With PET-OMat-S (machine-learned potential), we obtain for a Ni_{Cr} center (14-fold site) in Cr [Pm-3n, cubic] (substitution level 1/32) a substitution energy of 0.71 eV.
Calculations on As substituting for Te (site 2 of 2) in NbWSe3Te [P3m1] (1 in 6) with HSE06 hybrid DFT (remark: doubtful: it includes the strain energy of another functional's geometry) yield a substitution energy of 0.91 eV.
Calculations on an Al_{Ga}^{×} center in Al5GaAs5Sb [P3m1, trigonal] (cell size N_atoms = 48) with r2SCAN meta-GGA yield a calculated widest gap near the Fermi level of 0.719 eV and a calculated gap between filled and empty levels of 0.719 eV.
With optPBE-vdW, we obtain for MoNb3Ta (010) [P-1, triclinic] (t_film = 10.3 Å) a work function of 3.90 eV.
Calculations on Cs2KInBr4 [I4/mmm] with r2SCAN meta-GGA yield a formation energy of -1.74 eV/atom.
With r2SCAN meta-GGA, we obtain for ZrY2O5 [C2/c, monoclinic] a lattice constant a of 11.77 Å, a lattice constant b of 5.517 Å and a lattice constant c of 7.663 Å.
Calculations on Zn4Ni2Y (001) [P4_2/mnm, tetragonal] (t_film = 8.0 Å) with r2SCAN meta-GGA yield a density of states within about 0.2 eV of the Fermi level of 0.519 states/eV per atom.
Calculations on Bi2Ga2Pt4Zr3Hf [C2, monoclinic] with r2SCAN meta-GGA yield a volume of 21.3 Å³/atom.